r2SCAN+rVV10//rev-vdW-DF2 run on HfCl4 in the solid state, one-dimensional polymer, space group P2/c, primitive-cell Z = 2 (remark: the same calculation in rev-vdW-DF2 missed its lab check on differences between like compounds; melting and decomposition are ignored) finished: base-10 logarithm of the vapor pressure in Pa at 25 °C = -3.4, base-10 logarithm of the vapor pressure in Pa at 75 °C = -0.7, base-10 logarithm of the vapor pressure in Pa at 125 °C = 1.2, base-10 logarithm of the vapor pressure in Pa at 175 °C = 2.7, T_sub at a vapor pressure of 1 Torr = 428 K
r2SCAN+rVV10//rev-vdW-DF2 run on solid C3H9B (SMILES CB(C)C), molecular solid, C2/c, 4 f.u. per primitive cell (remark: the same calculation in rev-vdW-DF2 missed its lab check on differences between like compounds; melting and decomposition are ignored; the volume may be wrong, to judge by measurements) finished: base-10 logarithm of the vapor pressure in Pa at -175 °C = -4.4, base-10 logarithm of the vapor pressure in Pa at -125 °C = 1.8, base-10 logarithm of the vapor pressure in Pa at -75 °C = 4.7, base-10 logarithm of the vapor pressure in Pa at 25 °C = 7.6, T_sub at a vapor pressure of 1 Torr = 153 K
r2SCAN+rVV10//rev-vdW-DF2 run on In(acac)3 in the solid state, hypothetical molecular crystal isostructural with its chromium counterpart, space group P21/c, 4 formula units per primitive cell (remark: the same calculation in rev-vdW-DF2 missed its lab check on differences between like compounds; melting and decomposition are ignored; a very soft mode may overstate the entropy and pressure) finished: base-10 logarithm of the vapor pressure in Pa at 25 °C = -4.2, base-10 logarithm of the vapor pressure in Pa at 50 °C = -2.3, base-10 logarithm of the vapor pressure in Pa at 100 °C = 0.8, base-10 logarithm of the vapor pressure in Pa at 150 °C = 3.1, T_sub at a vapor pressure of 1 Torr = 400 K
r2SCAN+rVV10//rev-vdW-DF2 run on solid Lu(C5H5)3, molecular crystal, space group P212121, 4 formula units per primitive cell, hypothetical packing copied from the Yb analogue (remark: the same calculation in rev-vdW-DF2 missed its lab check on differences between like compounds; melting and decomposition are ignored) finished: base-10 logarithm of the vapor pressure in Pa at 25 °C = -5.6, base-10 logarithm of the vapor pressure in Pa at 125 °C = -0.3, base-10 logarithm of the vapor pressure in Pa at 175 °C = 1.4, base-10 logarithm of the vapor pressure in Pa at 225 °C = 2.8, T_sub at a vapor pressure of 1 Torr = 471 K